DFT results

the study of adsorption in HSE06 (starting from r2SCAN's structures) predicts that the NiPdSi₂(110) surface (#26) has an OH adsorption energy (HSE06) of -1.37 eV.
the study of adsorption in HSE06 (starting from r2SCAN's structures) predicts that the AlFeO₃(0001) surface (#148) has an OH adsorption energy (HSE06) of 1.33 eV.
the study of adsorption in HSE06 (starting from r2SCAN's structures) gives the Ga₂SnTa₅(111) surface (#69) an OH adsorption energy (HSE06) of -1.871 eV.
the study of adsorption in HSE06 (starting from r2SCAN's structures) gives the O₆ThTi₂(111) surface (#15) an OH adsorption energy (HSE06) of 1.87 eV.
the study of adsorption in HSE06 (starting from r2SCAN's structures) gives the Ni₉O₁₀Zn(001) surface (#2) an OH adsorption energy (HSE06) of -0.419 eV.
the study of adsorption in HSE06 (starting from r2SCAN's structures) gives the CSiTi₂(10-10) surface (#194) an OH adsorption energy (HSE06) of -0.98 eV, a DFT-HSE06 adsorption energy of atomic chlorine of -1.66 eV and a difference in adsorption energy (Cl minus OH) at the HSE06 level of -0.681 eV.
the study of adsorption in HSE06 (starting from r2SCAN's structures) gives the ilmenite FeO₃Ti(0001) surface (#148) an OH adsorption energy (HSE06) of -0.10 eV.
the study of adsorption in HSE06 (starting from r2SCAN's structures) predicts that the orthorhombic Al₂Mo₃O₁₂(100) surface has an OH adsorption energy (HSE06) of 2.37 eV.